Simulation summary

[r2SCAN+rVV10] PdNb2Te6 (space group C2/m): computed isolated monolayer bandgap = 0.00 eV
[a hydrogen-like model (on r2SCAN's band mass)] Mg2C (space group Fm-3m), interstitial Ag (remark: a hydrogen-like estimate): EC − ED (DD-RSH-CAM) = 0.02 eV, min(ET − EV, EC − ET) for the deepest defect level in DD-RSH-CAM = 0.02 eV